Simulation summary

Mg3HgZn2S6 (magnesium mercury zinc sulfide) [P1], P1 order with 50% unlike pairs by PET-MAD-S 1.6 (machine-learned potential) → polycrystalline shear modulus in the Voigt-Reuss-Hill approximation 22.38 GPa, polycrystalline Young's modulus (Hill) 60.01 GPa, highest Γ-point phonon frequency of the simulation cell 373.5 1/cm, total energy with respect to the Cm configuration with 33% unlike-atom pairs -0.086 meV/atom, isotropic Poisson ratio (VRH) 0.341, longitudinal sound velocity vl (polycrystalline) 4.985 km/s
Hg7Se5Te2 [R3m] by Stillinger-Weber (force field) → polycrystalline shear modulus in the Voigt-Reuss-Hill approximation 16.67 GPa, polycrystalline Young's modulus (Hill) 44.80 GPa, elastic constant C11 70.95 GPa, elastic constant C12 36.59 GPa, elastic constant C13 34.70 GPa, elastic constant C33 76.39 GPa
intermetallic Ti6InBi [Pm-3] by PET-MAD-S 1.6 (machine-learned potential) → polycrystalline shear modulus in the Voigt-Reuss-Hill approximation 22.96 GPa, polycrystalline Young's modulus (Hill) 63.93 GPa, elastic constant C11 178.5 GPa, elastic constant C12 59.48 GPa, elastic constant C44 10.58 GPa, isotropic Poisson ratio (VRH) 0.393
InB6As7 [R3] by PET-OMat-S (machine-learned potential) → polycrystalline shear modulus in the Voigt-Reuss-Hill approximation 83.31 GPa, polycrystalline Young's modulus (Hill) 199.0 GPa, elastic constant C11 224.3 GPa, elastic constant C12 52.77 GPa, elastic constant C13 44.46 GPa, elastic constant C33 243.6 GPa
Sc5Co4Ge (scandium cobalt germanide) [P4/mmm] by PET-OMat-S (machine-learned potential) → polycrystalline shear modulus in the Voigt-Reuss-Hill approximation 42.38 GPa, polycrystalline Young's modulus (Hill) 112.1 GPa, elastic constant C11 158.4 GPa, elastic constant C12 69.46 GPa, elastic constant C13 89.17 GPa, elastic constant C33 133.7 GPa
Cu12Sn3Sb (copper tin antimonide) [Fmm2] by PET-MAD-S 1.6 (machine-learned potential) → polycrystalline shear modulus in the Voigt-Reuss-Hill approximation 36.47 GPa, polycrystalline Young's modulus (Hill) 98.33 GPa, isotropic Poisson ratio (VRH) 0.348, longitudinal sound velocity vl (polycrystalline) 4.149 km/s, transverse elastic wave velocity in the polycrystal 2.002 km/s, Debye temperature (elastic) 277.0 K
ZrCo4Al5 [P4/mmm] by MACE-MPA-0 (machine-learned potential) → polycrystalline shear modulus in the Voigt-Reuss-Hill approximation 97.74 GPa, polycrystalline Young's modulus (Hill) 244.7 GPa, elastic constant C11 258.4 GPa, elastic constant C12 116.8 GPa, elastic constant C13 116.1 GPa, elastic constant C33 265.6 GPa
HfTaGe (hafnium tantalum germanide) [P4/nmm] by PET-OMat-S (machine-learned potential) → polycrystalline shear modulus in the Voigt-Reuss-Hill approximation 63.55 GPa, polycrystalline Young's modulus (Hill) 167.9 GPa, elastic constant C11 202.1 GPa, elastic constant C12 176.9 GPa, elastic constant C13 81.25 GPa, elastic constant C33 326.4 GPa
CsKZn2Sb2 [P-3m1] by PET-OMat-S (machine-learned potential) → polycrystalline shear modulus in the Voigt-Reuss-Hill approximation 17.09 GPa, polycrystalline Young's modulus (Hill) 41.00 GPa, elastic constant C11 70.15 GPa, elastic constant C12 16.95 GPa, elastic constant C13 4.37 GPa, elastic constant C33 32.11 GPa
intermetallic LiTiRhPb [F-43m], on the lattice of LiZrRhPb by PBEsol → polycrystalline shear modulus in the Voigt-Reuss-Hill approximation 32.66 GPa, polycrystalline Young's modulus (Hill) 87.20 GPa, elastic constant C11 120.5 GPa, elastic constant C12 71.82 GPa, elastic constant C44 39.79 GPa
intermetallic Ir4Co [R-3m] by MACE-MPA-0 (machine-learned potential) → polycrystalline shear modulus in the Voigt-Reuss-Hill approximation 191.6 GPa, polycrystalline Young's modulus (Hill) 488.1 GPa, elastic constant C11 679.3 GPa, elastic constant C12 254.5 GPa, elastic constant C13 198.2 GPa, elastic constant C33 594.1 GPa
NiSnCl6 (nickel tin chloride) [R-3] by SevenNet-0 (machine-learned potential) → polycrystalline shear modulus in the Voigt-Reuss-Hill approximation 18.68 GPa, polycrystalline Young's modulus (Hill) 42.93 GPa, elastic constant C11 35.24 GPa, elastic constant C12 0.76 GPa, elastic constant C13 15.94 GPa, elastic constant C33 69.64 GPa
intermetallic TaMoW2 [Fm-3m] by PET-MAD-S 1.6 (machine-learned potential) → polycrystalline shear modulus in the Voigt-Reuss-Hill approximation 94.88 GPa, polycrystalline Young's modulus (Hill) 246.5 GPa, elastic constant C11 335.9 GPa, elastic constant C12 138.9 GPa, elastic constant C44 92.53 GPa, isotropic Poisson ratio (VRH) 0.299
KHTeO3 [P-1] by MACE-MPA-0 (machine-learned potential) → polycrystalline shear modulus in the Voigt-Reuss-Hill approximation 7.36 GPa, polycrystalline Young's modulus (Hill) 17.90 GPa, isotropic Poisson ratio (VRH) 0.217, longitudinal sound velocity vl (polycrystalline) 2.493 km/s, transverse elastic wave velocity in the polycrystal 1.499 km/s, Debye temperature (elastic) 187.5 K
Li4FeN2 [Immm] by r²SCAN (remark: doubtful: this method may have relaxed the cell to another structure than the given one) → polycrystalline shear modulus in the Voigt-Reuss-Hill approximation 28.88 GPa, polycrystalline Young's modulus (Hill) 72.84 GPa
Be2CuAlTe4 (beryllium copper aluminum telluride) [I-42m] by SevenNet-l3i5 (machine-learned potential) → polycrystalline shear modulus in the Voigt-Reuss-Hill approximation 24.33 GPa, polycrystalline Young's modulus (Hill) 62.15 GPa, elastic constant C11 65.19 GPa, elastic constant C12 36.64 GPa, elastic constant C13 35.68 GPa, elastic constant C33 72.25 GPa
Hg2Cd3Se3TeS [Cm] by PET-OMat-S (machine-learned potential) → polycrystalline shear modulus in the Voigt-Reuss-Hill approximation 14.23 GPa, polycrystalline Young's modulus (Hill) 38.36 GPa, isotropic Poisson ratio (VRH) 0.348, longitudinal sound velocity vl (polycrystalline) 3.152 km/s, transverse elastic wave velocity in the polycrystal 1.521 km/s, Debye temperature (elastic) 162.7 K
intermetallic HgCu8 [I4/mmm] by SevenNet-l3i5 (machine-learned potential) → polycrystalline shear modulus in the Voigt-Reuss-Hill approximation 28.26 GPa, polycrystalline Young's modulus (Hill) 78.97 GPa, elastic constant C11 166.8 GPa, elastic constant C12 96.66 GPa, elastic constant C13 118.9 GPa, elastic constant C33 149.7 GPa
intermetallic Co4Ag3Al [Cm] by EAM (force field) → polycrystalline shear modulus in the Voigt-Reuss-Hill approximation 41.04 GPa, polycrystalline Young's modulus (Hill) 111.3 GPa, isotropic Poisson ratio (VRH) 0.356, longitudinal sound velocity vl (polycrystalline) 4.619 km/s, transverse elastic wave velocity in the polycrystal 2.181 km/s, Debye temperature (elastic) 302.4 K
Sc2SbTe [R-3m] by MACE-MPA-0 (machine-learned potential) → polycrystalline shear modulus in the Voigt-Reuss-Hill approximation 35.52 GPa, polycrystalline Young's modulus (Hill) 89.09 GPa, elastic constant C11 103.9 GPa, elastic constant C12 31.31 GPa, elastic constant C13 44.67 GPa, elastic constant C33 94.36 GPa
Ta3Ru3AgAl [Pmm2] by PET-MAD-S 1.6 (machine-learned potential) → polycrystalline shear modulus in the Voigt-Reuss-Hill approximation 51.69 GPa, polycrystalline Young's modulus (Hill) 142.1 GPa, isotropic Poisson ratio (VRH) 0.375, longitudinal sound velocity vl (polycrystalline) 4.466 km/s, transverse elastic wave velocity in the polycrystal 1.999 km/s, Debye temperature (elastic) 267.9 K
intermetallic MoCoPt6 [P4/mmm] by MACE-MPA-0 (machine-learned potential) (remark: not the ground state) → polycrystalline shear modulus in the Voigt-Reuss-Hill approximation 98.87 GPa, polycrystalline Young's modulus (Hill) 263.2 GPa, highest Γ-point phonon frequency of the simulation cell 181.7 1/cm, isotropic Poisson ratio (VRH) 0.331, longitudinal sound velocity vl (polycrystalline) 4.636 km/s, transverse elastic wave velocity in the polycrystal 2.331 km/s
Mg2Cu2Ga3 [C2/m] by SevenNet-l3i5 (machine-learned potential) → polycrystalline shear modulus in the Voigt-Reuss-Hill approximation 15.79 GPa, polycrystalline Young's modulus (Hill) 43.93 GPa, isotropic Poisson ratio (VRH) 0.391, longitudinal sound velocity vl (polycrystalline) 3.999 km/s, transverse elastic wave velocity in the polycrystal 1.693 km/s, Debye temperature (elastic) 223.6 K
ScZrTaO6 [P-31c] by SevenNet-0 (machine-learned potential) → polycrystalline shear modulus in the Voigt-Reuss-Hill approximation 71.03 GPa, polycrystalline Young's modulus (Hill) 184.4 GPa, elastic constant C11 299.0 GPa, elastic constant C12 143.6 GPa, elastic constant C13 103.8 GPa, elastic constant C33 161.3 GPa
intermetallic ZrPdHg2 [P4/mmm] by PET-OMat-S (machine-learned potential) → polycrystalline shear modulus in the Voigt-Reuss-Hill approximation 17.91 GPa, polycrystalline Young's modulus (Hill) 50.80 GPa, elastic constant C11 122.6 GPa, elastic constant C12 116.4 GPa, elastic constant C13 86.71 GPa, elastic constant C33 114.6 GPa
KAgMnCl6 (potassium silver manganese chloride) [P312] by PBEsol → polycrystalline shear modulus in the Voigt-Reuss-Hill approximation 4.71 GPa, polycrystalline Young's modulus (Hill) 12.85 GPa, elastic constant C11 33.22 GPa, elastic constant C12 22.93 GPa, elastic constant C13 10.27 GPa, elastic constant C33 13.40 GPa
C2H8Cl2N4S2Zn [P-1] by MACE-MPA-0+D3(BJ) (machine-learned potential) → polycrystalline shear modulus in the Voigt-Reuss-Hill approximation 4.75 GPa, polycrystalline Young's modulus (Hill) 12.74 GPa, isotropic Poisson ratio (VRH) 0.341
Sc6AsN5 [P31m] by PBEsol → polycrystalline shear modulus in the Voigt-Reuss-Hill approximation 34.56 GPa, polycrystalline Young's modulus (Hill) 94.44 GPa, elastic constant C11 184.9 GPa, elastic constant C12 121.9 GPa, elastic constant C13 107.4 GPa
intermetallic Ni3Co7 [C2/m] by PET-OMat-S (machine-learned potential) → polycrystalline shear modulus in the Voigt-Reuss-Hill approximation 95.58 GPa, polycrystalline Young's modulus (Hill) 243.4 GPa, isotropic Poisson ratio (VRH) 0.274, longitudinal sound velocity vl (polycrystalline) 5.825 km/s, transverse elastic wave velocity in the polycrystal 3.252 km/s, Debye temperature (elastic) 487.4 K
CsAgPtF6 (cesium silver platinum fluoride) [P312] by PBEsol → polycrystalline shear modulus in the Voigt-Reuss-Hill approximation 6.44 GPa, polycrystalline Young's modulus (Hill) 17.72 GPa, elastic constant C11 41.17 GPa, elastic constant C12 31.64 GPa, elastic constant C13 16.63 GPa
GaAl4N2As3 [I-4m2] by r²SCAN → polycrystalline shear modulus in the Voigt-Reuss-Hill approximation 59.75 GPa, polycrystalline Young's modulus (Hill) 151.4 GPa, elastic constant C11 200.4 GPa, elastic constant C12 56.45 GPa, elastic constant C13 78.90 GPa
Mn2AgSbTe4 [I-42m] by SevenNet-l3i5 (machine-learned potential) (remark: not the ground state) → polycrystalline shear modulus in the Voigt-Reuss-Hill approximation 5.94 GPa, polycrystalline Young's modulus (Hill) 16.79 GPa, elastic constant C11 37.62 GPa, elastic constant C12 26.45 GPa, elastic constant C13 29.60 GPa, elastic constant C33 42.02 GPa